| crystal | space group | functional | largest local spin magnetic moment μ_spin [μ_B] |
|---|---|---|---|
| LaCr2P2 | Pmmn | PBE | 3.110 |